* wurtzite-stannite Cu2ZnGeS4 (Pmn21): harmonic phonons in HSE06 (as a correction to r²SCAN's) HSE06 rms displacement of Ge along one axis at 298 K 0.0828 angstrom, germanium phonon band centre (HSE06 hybrid functional) 213 1/cm